W5Os3B2C5 in R3m was studied in r2SCAN meta-GGA, where its calculated band gap equals 0.00 eV.